Calculated properties

VPd in P4/nmm
functional: DFT-LDA
remark: doubtful
Fermi velocity averaged over the Fermi surface: 2.430 10⁵ m/s

LiYAuGa in F-43m
functional: rSCAN
remark: doubtful
Fermi velocity averaged over the Fermi surface: 6.738 10⁵ m/s